First-principles data

## BaCaMgTe3 (Cmcm), +1.5% biaxial strain in the (100) plane
PBEsol results
calculated minimum vertical band gap: 1.542 eV